First-principles data

compound & method & energy from the start [eV] \\
\hline
Si: the Si(001) surface with 2 F and 1 O added, structure 8dd124 & PBEsol & -1.48 \\